Simulation summary

| Compound | Symmetry | Functional | Remark | Result |
|---|---|---|---|---|
| In4Al2P5As | P3m1 | WC | doubtful: it includes the strain energy of another functional's geometry | formation enthalpy -0.30 eV/atom |
| Ru₆Al₅Sn | Cmmm | PET-MAD-S 1.6 (machine-learned potential) | without LO-TO splitting | highest optical phonon frequency at Γ 347 cm-1 |
| La₂YScO₆ | P6̄m2 | MS2 | - | formation enthalpy -3.40 eV/atom |
| TiAg₂Al | Fm3̄m | SOGGA | - | bulk modulus B 134 GPa |